cubic SrLaCoH6 (F-43m), (110) slab, 5.1-Å-thick slab by HISS (remark: doubtful: it includes the strain energy of another functional's geometry) → surface energy 0.89 J/m2